Simulation summary

We ran r2SCAN+SOC on K2SrTa2O7 (I4/mmm) (at 3 GPa) and found that its theoretical lowest direct band-gap energy E_dir is 2.982 eV.
When Mg4SeTe3 (R3m) (-1.6% biaxial strain in the (0001) plane) is calculated with evGW0@r2SCAN, the theoretical lowest direct band-gap energy E_dir is 3.595 eV.
We ran HSE06 on rhombohedral Pb4GeS4Se (R3m, #160) and found that its theoretical lowest direct band-gap energy E_dir is 0.849 eV.
We ran HSE06 on AlB2N2P (I-4m2) (at 10 GPa) and found that its theoretical lowest direct band-gap energy E_dir is 2.268 eV.
When trigonal GePb2Te3 (P-3m1, #164) (under an applied pressure of 4 GPa) is calculated with HSE06, the theoretical lowest direct band-gap energy E_dir is 0.832 eV.
We ran DD-RSH-CAM on thortveitite-type scandium pyrosilicate (ε_biax = -3% in the (100) plane) and found that its theoretical lowest direct band-gap energy E_dir is 8.769 eV.
When monoclinic AuAg2RbS2 (C2/m, #12) (ε_biax = -1.6% in the (010) plane) is calculated with DD-RSH-CAM+SOC, the theoretical lowest direct band-gap energy E_dir is 3.583 eV.
When rhombohedral ordered Mg0.5Zn0.5S (R-3m, #166) is calculated with DD-PBE0, the theoretical lowest direct band-gap energy E_dir is 3.733 eV.
We ran GW (G0W0@r2SCAN) on Sc2InN3 (P-3m1) (-3.6% biaxial strain in the (0001) plane, other dimensions held) and found that its theoretical lowest direct band-gap energy E_dir is 3.132 eV.
When trigonal La4Sb2S3 (P-3m1, #164) is calculated with rVV10, the theoretical lowest direct band-gap energy E_dir is 0.732 eV.
When cubic PtSTe (F-43m, #216) is calculated with HISS, the theoretical lowest direct band-gap energy E_dir is 1.750 eV.
We ran PBEsol on trigonal AlIn5P6 (P3m1, #156) (at the lattice parameters of In5AlAs6) and found that its theoretical lowest direct band-gap energy E_dir is 0.296 eV.